We ran r2SCAN+rVV10 on SnZrS (P4/nmm, tetragonal) and found that its magnetic moment per atom is 0.00 μB per atom.
We ran r2SCAN on CuYF4 (P4/nbm, tetragonal) and found that its magnetic moment per atom is 0.00 μB per atom.